Calculated properties

[DFT (r2SCAN)] amorphous InGaZnO4 of low density (5.53 g/cm³), O atom (bonded to 1 In, 1 Ga and 1 Zn; 1.62 Å from the defect) at interstitial H (charge -1; as a hydroxyl; nearest metals Ga at 2.3 Å, Zn at 2.4 Å, Zn at 2.7 Å, Ga at 2.8 Å and In at 2.9 Å) (remark: such values missed their lab check; a learned potential made the glass; metals trap two of the electrons, and in HSE06 such forms are almost never as stable as charge +1): C_Q (e²qQ/h) of ¹⁷O = 3.92 MHz, quadrupolar asymmetry parameter ηQ = 0.45